PBEsol ΔSCF on r²SCAN+rVV10 geometries run on hydroxylated β-Ga2O3(010) (5.8 terminal OH/nm², 5.8 bridging OH/nm²), surface O atom (bonded to 2 Ga; accepting an H bond from N; 1.8 Å below the adsorbate-free surface's top heavy atom; one of 2 alike) beside reacted Hf(NMe2)4 (turned into C8H26HfN4 (with H2 from the slab, on O)), surface concentration Γ = 0.73 nm⁻² (remark: its lab check passed, but had no case like this; other products may be lower) finished: O 1s core-level binding energy (CLBE, from the surface's pre-adsorption vacuum level, aligned to one measured peak) = 534.74 eV, O 1s core-level shift with respect to the substrate line = -1.04 eV
TASK run on V_O near the interface of orthorhombic Hf0.5Zr0.5O2 with its (100) face on amorphous Al2O3, site bonded to 2 Hf and 1 Zr, 2.1 Å on the orthorhombic Hf0.5Zr0.5O2 side of interface 1 (remark: one site in one model; the same calculation in HSE06 missed its lab check) finished: E_t − E_V (+2/+1, o-Hf0.5Zr0.5O2) = 3.84 eV, E_t − E_V (+1/0, o-Hf0.5Zr0.5O2) = 4.17 eV, E_t − E_V (0/-2, o-Hf0.5Zr0.5O2) = 4.93 eV
r²SCAN run on amorphous In-Ga oxide (In:Ga = 1:1), O atom (bonded to 1 In and 3 Ga; to 1 In and 2 Ga without the defect; 2.63 Å from the defect) at interstitial H (charge -1; as H on metal; nearest metals Ga at 1.7 Å, Ga at 2.0 Å, In at 3.1 Å, In at 3.1 Å and In at 3.3 Å) (remark: not checked against measurements; a learned potential made the glass; usually not the lowest form at this charge; without the cell's charged background, about 0.2 eV higher per unit of positive charge; with the core hole its sign may differ) finished: initial-state contribution to the O 1s binding energy shift from the average over O atoms in the defect-free film = -0.04 eV, defect-induced initial-state shift in the O 1s binding energy of the same atom = 0.13 eV
HISS + transition-state theory with r²SCAN prefactors run on H interstitial in amorphous In-Ga-Zn-O (In:Ga:Zn = 2:1:2), number of atoms: 161, sample index: 6 (remark: a learned potential made the glass; the activation energy is too high, to judge by measurements) finished: activation energy of the defect diffusion coefficient, charge +1, 100–400 °C = 1.33 eV, log10 D_0 (cm²/s), q = +1, 100–400 °C = -1.8
harmonic transition-state theory on RPBE//rev-vdW-DF2 run on SiHCl3* → SiHCl2* + Cl* on Co/Si-terminated CoSi(100) with 3.4 preadsorbed CH2CHCH2 per nm², A = 1.17 nm² (remark: the layer rearranges into a higher form than its reference, and a lower one may exist; the barrier may be too high, as the path starts above the reactants' lowest state; the barrier may be too low, as DFT didn't follow the whole path; the reactant is unbound in this method, so this means little) finished: lg(k_fwd/s⁻¹) at 200 °C = 4.6, lg(k_fwd/s⁻¹) at 300 °C = 6.0, lg(k_fwd/s⁻¹) at 400 °C = 7.0
LDA run on tetragonal (P42/nmc) HfO2 with Y on 9.38% of the cation sites and V on 9.38% of the cation sites, stress-free, one quasi-random Hf26Y3V3O64 cell (remark: the same calculation in r2SCAN+rVV10 missed its lab check; the cell is held, and may deform if free) finished: mean static dielectric constant at fixed strain = 36.1, minimum principal value of the static relative permittivity tensor at fixed strain = 24.1, median principal value of the static relative permittivity tensor, constant strain = 36.8, highest principal component of the static clamped-strain permittivity = 47.4
rev-vdW-DF2 run on SiH3CH3 adsorbed on Si-terminated C54-TiSi2(111) precovered with 8.8 Br per nm², 1.36 nm² cell (remark: this method missed its lab check on clean surfaces; the surface itself rearranges; an adsorbed state may be short-lived; the layer has a lower arrangement that the search missed; the search may have missed a lower arrangement of the layer; may include a further rebuilding of the surface; the layer is metastable; it binds differently on the clean surface) finished: adsorption energy relative to that on the clean surface (positive = destabilized) = 0.16 eV
harmonic transition-state theory on r²SCAN+rVV10//rev-vdW-DF2 run on reaction AlH3(N(CH3)3)* → AlH3* + N(CH3)3* on Al/Cu-terminated η2-CuAl(001) (axes b < c < a) (remark: the same calculation in rev-vdW-DF2 missed its lab check on barriers; the saddle has no imaginary mode on a rigid slab) finished: lg(k_fwd/s⁻¹) at 200 °C = -1.7, lg(k_fwd/s⁻¹) at 300 °C = 1.0, lg(k_fwd/s⁻¹) at 400 °C = 2.9, log10 of the site-normalized backward rate constant in s⁻¹ at unit coverages, 300 °C = 2.2, log10 of the fraction of gas-phase collisions with the surface that lead to reaction at 300 °C = 0.0
r²SCAN+rVV10 run on adsorbate-free Mo(110), band of the wag of H bonded to Mo and Si (one mode per cell) at the reacting site after the step SiH3(NiPr2) → SiH3* + NiPr2*, simulation cell of 1.1 nm² (remark: such values missed their lab check in r2SCAN+rVV10; the product may have lower forms) finished: harmonic wavenumber = 350 cm⁻¹, harmonic wavenumber ν̃ of the deuterated analogue (D instead of H) = 251 cm⁻¹
r²SCAN with half a core hole run on reduced-density amorphous InGaZnO4 (ρ = 5.24 g cm⁻³), O atom (neighbours Ga at 1.85 Å (which has 4 O), Ga at 1.93 Å (5 O), Zn at 2.12 Å (4 O), In at 2.25 Å (6 O); 3.6 Å from the defect) at an O vacancy (charge 0; the missing O was bonded to 2 In and 1 Ga; nearest metals In at 1.7 Å, In at 1.8 Å, Ga at 2.2 Å, Ga at 2.9 Å and In at 3.4 Å), broadening of 1 eV, energy axis shifted so the ZnO peak matches experiment (remark: such values missed their lab check; a learned potential made the glass) finished: O K-edge absorption onset at a cross section of 0.25 Mb = 532.28 eV, O K-edge absorption centroid position in the 528–548 eV window = 539.19 eV, O K-edge XANES peak energy (peak 1 of 3) = 534.2 eV, O K-edge photoabsorption peak location (no. 2 of 3) = 538.2 eV, position of the 3rd of 3 oxygen K-edge X-ray absorption peaks = 540.5 eV
r²SCAN run on amorphous Ga-Zn mixed oxide with a molar Ga-to-Zn ratio of 5:1, H atom (neighbours Ga at 1.65 Å (which has 4 O), Ga at 1.95 Å (3 O); nearest O at 2.55 and 2.58 Å) at an O vacancy holding one H (charge 0; as H on metal; the missing O was bonded to 3 Ga; nearest metals Ga at 1.8 Å, Ga at 1.9 Å, Ga at 2.5 Å, Ga at 3.0 Å and Zn at 3.0 Å) (remark: not checked against measurements; a learned potential made the glass; this form is never the stable one in HSE06) finished: Fermi contact term of the ¹H hyperfine interaction = 65.6 MHz, ¹H A-tensor principal value (smallest by absolute value) = 57.6 MHz, second-strongest principal hyperfine coupling to the hydrogen-1 nucleus = 59.2 MHz, principal ¹H hyperfine coupling constant of greatest magnitude = 80.0 MHz
PBEsol on r²SCAN+rVV10 geometries run on substrate-free Hf0.5Zr0.5O2 film with a thickness of 8 cation layers, cut parallel to the (101) plane of the polar Pca21 crystal, polar axis along c, alternating Hf and Zr planes, 1 HCl adsorbed per 37 Å² surface cell on each side (remark: not checked against measurements; includes the effect of the field from its faces' net charge; the bare film is only metastable; it may have no barrier to the lower form; only metastable) finished: mean HCl uptake energy per molecule, relative to the adsorbate-free film (negative if downhill) = -2.530 eV
PBEsol on r²SCAN geometries run on extra W atom in organosilicate glass (SiCOH) with one methyl group to three Si, defect charge +1, ensemble average over cells (remark: not checked against measurements; the glass is a bond-switching model; charge or spin leaves the guest in some cells; an electronic state is unsure; a lower path may be missing; a saddle is unconfirmed) finished: migration barrier over 10 Å from the lowest-energy site = 3.13 eV
TASK run on single As vacancy near where HfO2 meets the In-terminated (001) face of InAs, 5.0 Å deep in InAs, measured from interface 1 (upper cation-terminated (001) face of InAs against HfO2), 4 In neighbours (remark: one site in one model; a metastable level in HSE06; the same calculation in HSE06 missed its lab check) finished: (+3/+2) charge transition level above the VBM of InAs = 0.13 eV, (0/-1) charge transition level above the VBM of InAs = 0.35 eV
r²SCAN run on ZnO (P63mc), wurtzite structure, under a constant hydrostatic pressure of 4 GPa, in tension along [0001], other stresses relaxed, stress and strain counted from the hydrostatic state (remark: not checked against measurements) finished: ideal strength in tension (first peak of the true stress vs. strain curve) = 34.8 GPa, nominal tensile strain at the stress maximum = 20 %
r²SCAN ΔSCF on r²SCAN+rVV10 geometries run on bare Ru(0001), Hf atom (bonded to 4 O, and to Ru of the surface) of intact adsorbed Hf(OiPr)4, coverage 0.63 per nm² (remark: its lab check passed, but had no case like this; its calibration, in a metal, may not carry over; less sure for a transition metal in a compound) finished: binding energy of the Hf 4f7/2 photoemission line (zero at the Fermi level, calibrated using one measured line) = 15.12 eV
r²SCAN+rVV10 run on a-Si3N4 with 4.3 NH2/nm² and 4.3 NH/nm², etch step (*N)2(*NH)Si(NH2) + HF(g) → (*N)(*NH)SiF(NH2) + *NH (HF breaking the Si-N back bond (to *N)), at the Si atom initially coordinated to four N atoms at 1.71, 1.71, 1.81 and 1.85 Å, breaking the 1.85 Å bond, 1.16 nm² supercell (remark: not checked against measurements; one patch of a glass that a learned potential made; one site of one small amorphous model; the surface is metastable, as it has a lower form) finished: pre-reaction adsorption energy (negative = favorable) = -0.95 eV
ωB97M-V//ωB97X-D3(BJ) run on gas-phase reaction Si(CH3)4 + PH3 → CH3Si(CH3)2PH2 + CH4 finished: Eckart tunnelling correction κ for the highest-energy TS at 100 °C = 2.1, Eckart tunnelling correction κ for the highest-energy TS at 200 °C = 1.5, Eckart tunnelling correction κ for the highest-energy TS at 300 °C = 1.3, Eckart tunnelling correction κ for the highest-energy TS at 400 °C = 1.2
HSE run on bixbyite In2O3 (Ia-3, no. 206), Ga(In)–Mg(In) complex, charge 0, spin 1/2, on the In site with 6 O at a mean 2.18 Å and the In site with 6 O at a mean 2.19 Å, about C1 symmetry, nucleus: In with 6 O at 2.18 to 2.20 Å, 3.78 Å from the atom with the most spin (remark: a lower, rearranged state exists; the isotropic part lacks core polarization) finished: indium-115 isotropic HFC constant = -26.6 MHz, anisotropic ¹¹⁵In hyperfine interaction constant b (A∥ = a + 2b) = -0.52 MHz
GGA-PBEsol run on Cl at the Au Σ11 (113) symmetric tilt GB with [1-10] tilt axis (fcc), 0.71 nm² per solute atom (remark: only its sign in r2SCAN was checked against measurements) finished: Rice-Wang ΔW_sep per solute, most favorable free-surface site on either side of the fracture (< 0 embrittling) = -2.41 eV
HSE06 on r²SCAN geometries run on amorphous In-Zn mixed oxide with a molar In-to-Zn ratio of 1:5, Zn atom (with a share of the trapped electrons; neighbours O at 1.90, 2.10 and 2.14 Å; nearest metal Zn at 2.44 Å; 2.01 Å from the defect) at an O vacancy (charge 0; the missing O was bonded to 1 In and 3 Zn; nearest metals Zn at 1.5 Å, Zn at 2.0 Å, Zn at 2.4 Å, In at 2.5 Å and Zn at 3.1 Å) (remark: such values missed their lab check; a learned potential made the glass) finished: ⁶⁷Zn C_Q = -22.6 MHz, asymmetry parameter η of the electric field gradient tensor = 0.51
r²SCAN+rVV10 run on HfF4(100) with one added HfF4 unit, ligand transfer F* + Hacac → acac* + HF, which hands acac to the added Hf atom (originally bonded to 6 F), cell area 1.52 nm² (remark: this method missed its lab check on barriers; a higher saddle may lie on the way; a lower path may exist) finished: forward activation barrier starting from the adsorbed reactant = 1.79 eV, saddle-point energy relative to the separated reactants = -0.33 eV, reverse barrier from an intermediate = 1.33 eV
transition-state theory on r²SCAN+rVV10 run on SrTiO3 glass, reaction Ti-O + H2 → Ti-H + H-O of one molecule with one Ti-O bond, one representative bond, r = 1.74 Å, attacked atom Ti (neighbors O ×5), leaving atom O (neighbors Ti ×1, Sr ×3, angles to the bond 111°/127°/142°) (remark: not checked against measurements; a learned potential made the glass; other bonds change too; may be several orders of magnitude too high; the search is unsure in glasses with a metal; reducing the cations instead may be far more favourable; includes the molecule's move from another atom, where it may react more easily; the attacked bond doesn't fully break; no tunnelling or back reaction) finished: base-10 logarithm of the unimolecular rate constant in s⁻¹ for reaction of the pre-reactive complex at 25 °C = -4.1
HSE run on alpha-Al2O3, W(i), spin magnetic moments of 1 and 0 μB in charge states +5 and +4, respectively (remark: one charge is never the lowest (negative U); the same atoms are lower as another defect; it has rearranged away from the named sites; an unsure charge correction) finished: configuration coordinate displacement ΔQ for the +5/+4 transition = 4.72 amu^½ Å, max. atomic displacement, +5/+4 = 0.83 Å